First-principles data

Task: estimate the vdW-DF-cx result for Sn8NiCoPd2 [I4/mmm] (remark: doubtful: it includes the strain energy of another functional's geometry).
Answer: enthalpy of formation -0.20 eV atom⁻¹

Q: What does HSE06 give for weissbergite (TlSbS2) [P-1]?
A: The enthalpy of formation is -0.37 eV atom⁻¹.

Task: estimate the PET-MAD-S 1.6+D3(BJ) (machine-learned potential) result for a two-dimensional crystal of Sn3Nb2S10 [C2/m] (layer number N = 1).
Answer: enthalpy of formation -0.73 eV atom⁻¹

Task: estimate the HSE06 result for TiPSe [Immm] (remark: doubtful: it includes the strain energy of another functional's geometry).
Answer: enthalpy of formation -1.07 eV atom⁻¹

Q: What does SevenNet-0 (machine-learned potential) give for CuNiHfMg [F-43m]?
A: The enthalpy of formation is -0.27 eV atom⁻¹.

Task: estimate the r²SCAN+D3(BJ) result for Sb6SSe3Te5 [Cm].
Answer: enthalpy of formation -0.18 eV atom⁻¹

Task: estimate the r2SCAN result for GaCu3Au3 [P63/m].
Answer: enthalpy of formation -0.07 eV atom⁻¹

Q: What does LDA give for PtTaSe2Te2 [Pm] (remark: doubtful: it includes the strain energy of another functional's geometry)?
A: The enthalpy of formation is -0.41 eV atom⁻¹.

Task: estimate the optPBE-vdW result for MoTaTi2S8 [Imm2] (remark: doubtful: it includes the strain energy of another functional's geometry).
Answer: enthalpy of formation -1.20 eV atom⁻¹

Task: estimate the PET-MAD-S 1.6 (machine-learned potential) result for Hg4Au3AgSe2S2 [P1] (remark: doubtful: it relaxed to a cell whose proportions differ from the given one's by over 8%).
Answer: enthalpy of formation -0.17 eV atom⁻¹

Q: What does LDA give for InAuPd [R-3m] (remark: doubtful: it includes the strain energy of another functional's geometry)?
A: The enthalpy of formation is -0.24 eV atom⁻¹.

Task: estimate the optB86b-vdW result for Mg3Hf2TiPd6 [Cmmm] (remark: doubtful: it includes the strain energy of another functional's geometry).
Answer: enthalpy of formation -0.67 eV atom⁻¹

Task: estimate the WC result for TiZrO4 [Pmn21] (remark: doubtful: it includes the strain energy of another functional's geometry).
Answer: enthalpy of formation -3.20 eV atom⁻¹
In the lab, TiZrO4 (Pbcn) shows a formation enthalpy of -2024.1 kJ/mol (298 K).

Task: estimate the rMS-RPBEl result for Sc4AlAs3Se3 [Pmm2].
Answer: enthalpy of formation -1.04 eV atom⁻¹

Q: What does LDA give for InPt2SrSb [P21/m] (remark: doubtful: it includes the strain energy of another functional's geometry)?
A: The enthalpy of formation is -0.77 eV atom⁻¹.

Task: estimate the PBEsol result for HgCd2Mg2S5 [Cm].
Answer: enthalpy of formation -0.86 eV atom⁻¹

Q: What does PBEsol give for ZrHf3Si8 [Cm]?
A: The enthalpy of formation is -0.69 eV atom⁻¹.

Task: estimate the r2SCAN result for SnCs2Cl4I2 [I4/mmm].
Answer: enthalpy of formation -1.58 eV atom⁻¹

Task: estimate the SOGGA result for Al8NiTa2Ti [Fmmm] (remark: doubtful: it includes the strain energy of another functional's geometry).
Answer: enthalpy of formation -0.24 eV atom⁻¹

Task: estimate the vdW-DF3-opt2 result for Mg3Sc3CuGe2 [P-62m] (remark: doubtful: it includes the strain energy of another functional's geometry).
Answer: enthalpy of formation -0.54 eV atom⁻¹

Task: estimate the r2SCAN result for SrAs2Se2S2 [P1].
Answer: enthalpy of formation -0.76 eV atom⁻¹

Q: What does LDA give for SrBaF2 [R-3m] (remark: doubtful: it includes the strain energy of another functional's geometry)?
A: The enthalpy of formation is -3.02 eV atom⁻¹.

Q: What does PBEsol give for Ag3LiCl4 [I-42m]?
A: The enthalpy of formation is -0.77 eV atom⁻¹.

Task: estimate the PBEsol result for Tl3AsO4 [P63].
Answer: enthalpy of formation -1.07 eV atom⁻¹

Q: What does r2SCAN give for Ag3Br2Cl2 [P-1]?
A: The enthalpy of formation is -0.58 eV atom⁻¹.

Q: What does PET-OMat-S+D3(BJ) (machine-learned potential) give for SrAgAuSnS4 [C2]?
A: The enthalpy of formation is -0.80 eV atom⁻¹.

Task: estimate the HSE06 result for MgZr2In [I4/mmm] (remark: doubtful: it includes the strain energy of another functional's geometry).
Answer: enthalpy of formation -0.21 eV atom⁻¹

Task: estimate the rev-vdW-DF2 result for Sn3ZrSe8 [P2/m].
Answer: enthalpy of formation -0.54 eV atom⁻¹

Task: estimate the MACE-MPA-0 (machine-learned potential) result for Sn5Te6 [C2/m].
Answer: enthalpy of formation -0.28 eV atom⁻¹

Task: estimate the PET-OMAD-S (machine-learned potential) result for In8Se [I4/mmm].
Answer: enthalpy of formation -0.04 eV atom⁻¹

Q: What does HSE06 give for Ti4SnPN2 [P-6m2] (remark: doubtful: it includes the strain energy of another functional's geometry)?
A: The enthalpy of formation is -1.33 eV atom⁻¹.

Q: What does PET-OMat-S (machine-learned potential) give for Al4GaN5 [I4/m]?
A: The enthalpy of formation is -1.02 eV atom⁻¹.